With HSE06 on r2SCAN geometries, we obtain for a Ga atom (bonded to 4 O at 1.83 to 1.86 Å) (the higher in coupling of 2 such) in InGaZnO4 in the amorphous phase (non-defective cell, melt-quench realization 8) (remark: such values missed their lab check; a learned potential made the glass) a C_Q (e²qQ/h) of ⁷¹Ga of 15.2 MHz.